{"compound": "unfunctionalized a-HfO2", "system": "reaction Hf(NMe2)4 → Hf(NMe2)3* + NMe2* (dissociative adsorption), 1.19 nm² supercell", "method": "RPBE//r2SCAN+rVV10", "remark": "not checked against measurements; one patch of a glass that a learned potential made", "E_rxn of the product vs. separated reactants [eV]": -0.27, "reaction energy (from the separated reactants to the product, at the best site found) [eV]": -0.90}
{"compound": "amorphous gallium-zinc oxide (1:1 Ga:Zn)", "system": "Zn atom (neighbours O at 1.90, 1.94, 2.02 and 2.15 Å; nearest metal Ga at 3.05 Å; 6.2 Å from the defect) at an O vacancy holding one H (charge 0; as H on metal; the missing O was bonded to 1 Ga and 3 Zn; nearest metals Zn at 1.7 Å, Zn at 2.0 Å, Ga at 2.2 Å, Zn at 2.3 Å and Ga at 3.3 Å)", "method": "LAK on r2SCAN geometries", "remark": "a learned potential made the glass; this form is never the stable one in HSE06", "spin-up minus spin-down s-electron count in the atomic PAW sphere [electrons]": 0.004, "p-projected spin density integrated over the atomic PAW sphere [electrons]": 0.003, "d component of the site-projected spin magnetisation (PAW sphere) [electrons]": 0.002}
{"compound": "the aqueous cleavage of the Si-O bond of SiF3-OSi(OH)3 (a cluster model of SiO2) by H2PO4⁻", "system": "3 further explicit waters, etchant at 1 mol/L, associative path", "method": "LC-ωPBE-D3(BJ)/SMD//B3LYP-D4", "remark": "this method missed its lab check", "ΔG‡(25 °C, largest rise from reactants or any earlier minimum) [kJ mol⁻¹]": 36.9, "per-bond log10 TST rate (rate in s⁻¹) for 1 M etchant at T = 25 °C": 6.3}
{"compound": "the gas-phase dissociative electron attachment e⁻ + TeH(SiMe3) → Te(SiMe3) + H⁻", "method": "PBE0-D3(BJ)//ωB97X-D3(BJ)", "remark": "not checked against measurements", "0 K thermochemical threshold energy [eV]": 2.10}
{"compound": "SiF3I on δ-Ni2Si(100), Ni-terminated, in the b < a < c axis setting", "method": "detailed balance with unit sticking on r2SCAN+rVV10//rev-vdW-DF2", "remark": "the same calculation in rev-vdW-DF2 missed its lab check on binding energies", "log10 k_des (s⁻¹) at 200 °C": 6.7, "log10 k_des (s⁻¹) at 300 °C": 8.3, "log10 k_des (s⁻¹) at 400 °C": 9.4}
{"compound": "amorphous InGaZnO4 (cooled at 3 K/ps)", "system": "Ga atom (bonded to 4 O; to 5 O without the defect; 3.88 Å from the defect) at an O vacancy holding two H (charge +2; as one H on metal and a hydroxyl; the missing O was bonded to 2 In and 1 Ga; nearest metals Ga at 1.9 Å, In at 2.0 Å, In at 2.3 Å, Ga at 3.3 Å and Zn at 3.6 Å)", "method": "r2SCAN meta-GGA", "remark": "such values missed their lab check; a learned potential made the glass", "⁷¹Ga quadrupole coupling C_Q (eQV_zz/h) [MHz]": 17.7, "electric-field-gradient (EFG) asymmetry η": 0.48}
{"compound": "Rh", "space_group": "Fm-3m", "system": "P_Rh at the ISF on the (111) plane", "method": "r2SCAN meta-GGA", "remark": "this method missed its lab check; a lower structure may be missing", "change in fault energy per 1% of sites, estimated for a dilute random solid solution [mJ/m²]": -10.3}
{"compound": "pristine Mo(110)", "system": "inhibitor layer of CF3COOH (bound by CF3COOH → C2OF3* + O* + ½ H2), 1.54 nm² supercell", "method": "r2SCAN+rVV10", "remark": "this method missed its lab check on layers' densities and losses; the first product reacted further", "reaction energy per molecule for raising the grafting density from 0 to 0.7 nm⁻² [eV]": -4.38, "reaction energy per molecule for raising the grafting density from 0.7 to 1.3 nm⁻² [eV]": -4.52, "reaction energy per molecule for raising the grafting density from 1.3 to 2 nm⁻² [eV]": -4.25, "reaction energy per molecule for raising the grafting density from 2 to 2.6 nm⁻² [eV]": -3.49, "reaction energy per molecule for raising the grafting density from 2.6 to 3.3 nm⁻² [eV]": -3.81, "reaction energy per molecule for raising the grafting density from 3.3 to 3.9 nm⁻² [eV]": -2.77}